{"compound": "AgGaSnS4", "space_group": "I-4", "system": "Bi substituting for Sn, 1 in 5", "method": "r2SCAN+rVV10", "total spin magnetic moment of the cell [Bohr magnetons]": 1, "highest spin magnetic moment among all atomic sites [Bohr magnetons]": 0.155}
{"compound": "NiTe2V2O10", "space_group": "P-1, triclinic", "system": "neutral oxygen vacancy (next to 1 Ni and 2 Te), 30-atom cell", "method": "GGA-PBEsol", "total spin magnetic moment of the cell [Bohr magnetons]": 4.002, "highest spin magnetic moment among all atomic sites [Bohr magnetons]": 1.455}
{"compound": "melilite-type Ba2FeGe2O7", "system": "substitutional aluminum on the germanium site, 1 in 8", "method": "GGA-PBEsol", "total spin magnetic moment of the cell [Bohr magnetons]": 17, "highest spin magnetic moment among all atomic sites [Bohr magnetons]": 3.413}
{"compound": "sinoite (Si2N2O)", "system": "substitutional antimony on the oxygen site, 25% Sb", "method": "GGA-PBEsol", "total spin magnetic moment of the cell [Bohr magnetons]": 1, "highest spin magnetic moment among all atomic sites [Bohr magnetons]": 0.312}
{"compound": "MgAl2O4 spinel", "space_group": "Fd-3m, cubic", "system": "substitutional palladium on the aluminum site, 1 in 16", "method": "BLYP", "total spin magnetic moment of the cell [Bohr magnetons]": 1, "highest spin magnetic moment among all atomic sites [Bohr magnetons]": 0.532}
{"compound": "VRu2Si", "space_group": "P4/mmm, tetragonal", "system": "substitutional tantalum on the vanadium site, 1 in 8", "method": "HSE06", "remark": "doubtful", "total spin magnetic moment of the cell [Bohr magnetons]": 7.971}
{"compound": "SrVO3", "space_group": "P2_1/m, monoclinic", "system": "substitutional antimony on the vanadium site, 1 in 6", "method": "r2SCAN+D3(BJ)", "total spin magnetic moment of the cell [Bohr magnetons]": 4, "highest spin magnetic moment among all atomic sites [Bohr magnetons]": 0.753}
{"compound": "Li2SnI4", "space_group": "P-1", "system": "Bi substituting for Sn, 1 in 5", "method": "rev-vdW-DF2", "total spin magnetic moment of the cell [Bohr magnetons]": 1, "highest spin magnetic moment among all atomic sites [Bohr magnetons]": 0.517}
{"compound": "alpha-AgGaO2", "space_group": "R-3m, rhombohedral", "system": "substitutional bismuth on the silver site, 1 in 13", "method": "r2SCAN+D3(BJ)", "total spin magnetic moment of the cell [Bohr magnetons]": 2, "highest spin magnetic moment among all atomic sites [Bohr magnetons]": 0.242}
{"compound": "ferroelectric LiTaO3", "system": "substitutional ruthenium on the lithium site, 1 in 8", "method": "GGA-PBEsol", "remark": "doubtful", "total spin magnetic moment of the cell [Bohr magnetons]": 0.364, "highest spin magnetic moment among all atomic sites [Bohr magnetons]": 0.100}
{"compound": "CdAl4As4S", "space_group": "R3m, rhombohedral", "system": "substitutional zinc on the aluminum site (site 3 of 4), 1 in 16", "method": "r²SCAN", "remark": "doubtful: the moment doesn't fit the electron count, so bands are partly filled on this k-mesh", "total spin magnetic moment of the cell [Bohr magnetons]": 0.556, "highest spin magnetic moment among all atomic sites [Bohr magnetons]": 0.088}
{"compound": "MgV2O4", "space_group": "Imma", "system": "Ag substituting for Mg, 1 in 4", "method": "HISS", "total spin magnetic moment of the cell [Bohr magnetons]": 15, "highest spin magnetic moment among all atomic sites [Bohr magnetons]": 1.708}